compound & case & theory & remark & result \\
\hline
reaction Ru(C6H6)(chd)* → Ru(cyclo[CH2CHCHCHCHCH])(C6H6)* + H* on Ru(0001) precovered with 7.5 O per nm² & 1.59 nm² cell, chd: 1,3-cyclohexadiene & harmonic transition-state theory on rev-vdW-DF2 & this method missed its lab check on clean surfaces' barriers; may be too fast, as any rise to the separated fragments isn't counted & log10 of the rate constant of the forward reaction in s⁻¹ at 200 °C 0.8; log10 of the rate constant of the forward reaction in s⁻¹ at 300 °C 2.9; log10 of the rate constant of the forward reaction in s⁻¹ at 400 °C 4.4 \\
bare Ru(0001) versus amorphous Si3N4 with 4.3 NH2 and 4.3 NH per nm² & initial uptake of tricarbonyl(2,3-dimethylbutadiene)ruthenium after the inhibitor bis(dimethylamino)dimethylsilane (100 Pa; a layer with a one-molecule gap in each cell wherever it stays), precursor at 10 Pa & transition-state theory on r2SCAN+rVV10 (no better than guessing on published processes) & this method missed its lab check on sticking probabilities; first steps on ideal surfaces, not a film's selectivity; one patch of a glass that a learned potential made; the slab has a lower form; this approach missed its lab check on selectivity; uptake on Ru(0001) may be too high & log10 of the uptake selectivity for Ru(0001) over Si3N4 (ratio of rates) at 150 °C 17.0; log10 of the uptake selectivity for Ru(0001) over Si3N4 (ratio of rates) at 250 °C 14.6; log10 of the uptake selectivity for Ru(0001) over Si3N4 (ratio of rates) at 350 °C 12.9 \\